Simulation summary

| Crystal | Symmetry | System | Functional | Remark | Result |
|---|---|---|---|---|---|
| Ta2SrBa3O9 | P6_3/m, No. 176 | (0001) in-plane biaxial strain of +0.8% | r²SCAN | - | average electron effective mass 1.29 m₀ |
| NiZrSi3 | Cmmm, No. 65 | - | r²SCAN | - | atomic volume 14.9 Å3/atom |
| InCo7 | Fm-3m, No. 225 | at p = 2.5 GPa | r²SCAN | - | computed bandgap 0.00 eV |
| NiAgCu6 | Pmm2 | +2% biaxial strain in the (010) plane, other dimensions held | PBEsol+DMFT | - | computed bandgap 0.00 eV |
| In3AgAu2Y2Ca | Imm2, No. 44 | - | r²SCAN | - | computed bandgap 0.00 eV |
| CaSrBa2Li4P4 | C2/m, No. 12 | uniaxial strain ∥ [100]: +1.5% | HSE | - | atomic volume 23.0 Å3/atom |
| Zn2Ir2NbTiMg2 | P-4m2, No. 115 | - | GGA-PBEsol | - | lowest optical-branch frequency at the BZ center (negative for an imaginary mode) 57.87 cm^-1 |
| Al2In3P2Sb3 | R3m, No. 160 | - | SOGGA | - | atomic volume 28.4 Å3/atom |
| Ag7Ni2 | Fmmm | - | WC | - | computed bandgap 0.00 eV |
| VZrHfSe6 | R3, No. 146 | - | optB88-vdW | - | density of electronic states g(E) within roughly 0.2 eV on either side of the Fermi level 0.568 states/eV per atom; electron spin polarization in an energy window around EF 80.18 %; largest single-site spin moment (m_max) 1.313 μB |
| Ni3IrZr2Si4 | P-4m2, No. 115 | (001) in-plane biaxial strain of +1% | HSE | - | density of electronic states g(E) within roughly 0.2 eV on either side of the Fermi level 0.203 states/eV per atom |
| SnSTe | P2_1/m, No. 11 | - | HSE | - | density of electronic states g(E) within roughly 0.2 eV on either side of the Fermi level 0.105 states/eV per atom |
| Ni3VZr2 | R-3m, No. 166 | - | GGA-PBEsol | - | atomic volume 14.2 Å3/atom |
| AlNiWTa | F-43m, No. 216 | - | PET-OMat-S (machine-learned potential) | - | atomic volume 15.1 Å3/atom |
| AlZnAgPd | F-43m, No. 216 | - | GGA-PBEsol | without LO-TO splitting | maximum zone-center phonon frequency (no LO-TO splitting) 243 cm^-1 |
| Pd7V | I4/mmm, No. 139 | - | SevenNet-l3i5 (machine-learned potential) | - | elastic tensor component C44 78.23 GPa; Poisson's ratio (Voigt–Reuss–Hill average) 0.354; polycrystalline longitudinal sound velocity 4.593 km s⁻¹; S-wave velocity of the polycrystalline material 2.185 km s⁻¹; θD^el 295.7 K |